Simulation summary

* SiH3SiH2SiH2–H bond-breaking step Si3H8* → SiH3SiH2SiH2* + H* on Si-terminated NiSi2(111) with 7.8 CO nm⁻² preadsorbed, A = 1.15 nm²: harmonic transition-state theory on r2SCAN+rVV10//rev-vdW-DF2 (remark: the same calculation in rev-vdW-DF2 missed its lab check on clean surfaces' barriers; the layer has a lower arrangement that the search missed; the surface itself rearranges; counts from the reactant's rearranged layer; the top may be too high, as its layer is in a higher form than the reactant's; the layer is metastable; any barrier to entering the layer is left out) common logarithm of the reaction probability per surface collision from the gas phase at 300 °C, layer blocking not included -7.0
* pristine Al(111) after an uptake of 3.6 F atoms nm⁻², recoil ejection of F from the surface, outward normal impulse on an outermost fluorine atom bound to 1 surface aluminum atom, 0.83 nm² simulation cell at 0 K: r2SCAN molecular dynamics (remark: this method missed its lab check on differences between elements' cohesive energies; the fragment may still share charge with the slab where its flight was stopped) Eth for recoil ejection 7.71 eV, recoil-threshold to frozen-atom-removal energy ratio 1.18